* Hf$_2$VFeAl$_2$ (No. 38), (011)-oriented surface: r²SCAN E$_{surf}$ 2.17 J/m²
* orthorhombic GeSe, (201)-oriented surface: r2SCAN+D4 E$_{surf}$ 0.31 J/m²